the reaction N2* → 2 N* on Si-terminated CoSi2(111) precovered with 16.1 Si per nm², 1.12 nm² cell / RPBE//rev-vdW-DF2 (remark: the surface itself rearranges) / activation energy from the adsorbed reactant 2.52 eV / apparent activation barrier, referenced to the gas-phase reactant 2.57 eV / transition-state destabilization relative to the clean surface, both energies referenced to the gas (positive = less stable) -0.43 eV
Rh(111): cyclo[C(CHCH3)CHCHCHCH]* → cyclo[C(CHCH2)CHCHCHCH]* + H* / optB88-vdW//rev-vdW-DF2 (remark: the same calculation in rev-vdW-DF2 missed its lab check) / activation energy from the adsorbed reactant 0.71 eV / apparent activation barrier, referenced to the gas-phase reactant -2.78 eV
decomposition of adsorbed CH2CH to adsorbed CH2 and adsorbed CH on N/Ti-terminated TiN(100) / r2SCAN+rVV10//rev-vdW-DF2 (remark: the same calculation in rev-vdW-DF2 missed its lab check) / activation energy from the adsorbed reactant 2.26 eV
reaction Ir(MeCp)(cod)* → Ir(cod)* + (MeCp)* on Ir(211), cod: 1,5-cyclooctadiene / RPBE//rev-vdW-DF2 / activation energy from the adsorbed reactant 0.30 eV / apparent activation barrier, referenced to the gas-phase reactant -0.83 eV
chlorine transfer from adsorbed TaCl2 to the N-terminated ε-TaN(10-11) surface to form adsorbed TaCl / rev-vdW-DF2 (remark: this method missed its lab check) / activation energy from the adsorbed reactant 0.22 eV
loss of one F atom from adsorbed SiF2I2 to the Co/Si-terminated CoSi(100) surface, leaving SiFI2* and F* / RPBE//rev-vdW-DF2 (remark: only an estimate, as no saddle converged) / activation energy from the adsorbed reactant 0.90 eV / apparent activation barrier, referenced to the gas-phase reactant 0.74 eV
reaction Sc(Me-amd)(Cp)* → Sc(Me-amd)* + (Cp)* on Al/Sc-terminated Al3Sc(111), Me-amd: N,N'-dimethylacetamidinate / r2SCAN+rVV10//rev-vdW-DF2 (remark: the same calculation in rev-vdW-DF2 missed its lab check; DFT didn't follow the whole path) / activation energy from the adsorbed reactant 1.55 eV
elementary step *BCl → *B + *Cl on Mo(110) / optB88-vdW//rev-vdW-DF2 (remark: the same calculation in rev-vdW-DF2 missed its lab check) / activation energy from the adsorbed reactant 0.42 eV
F–H bond scission in HF* to give F* and H* on Si-terminated hexagonal MoSi2(10-11) / RPBE//rev-vdW-DF2 / activation energy from the adsorbed reactant 0.52 eV / apparent activation barrier, referenced to the gas-phase reactant 0.45 eV
the reaction cyclo[C(CH3)(SiCl3)CHCHCHCH]* → (MeCp)* + SiCl3* on Si-terminated PtSi(011) (axes b < a < c) / RPBE//rev-vdW-DF2 (remark: further bonds break past the saddle) / activation energy from the adsorbed reactant 1.87 eV / apparent activation barrier, referenced to the gas-phase reactant 1.50 eV
dissociation of adsorbed CH3NHCH into adsorbed CH3NHC and H on Co(0001) / rev-vdW-DF2 (remark: this method missed its lab check) / activation energy from the adsorbed reactant 0.14 eV
splitting of SiH2OH* into co-products SiH2* and OH* on the (10-15) face of ruthenium / optB88-vdW//rev-vdW-DF2 (remark: the same calculation in rev-vdW-DF2 missed its lab check; a bond is so stretched that an adsorbate may be little more than its pieces; the barrier may be far too high, as the path may not begin at the reactant's lowest pose) / activation energy from the adsorbed reactant 0.95 eV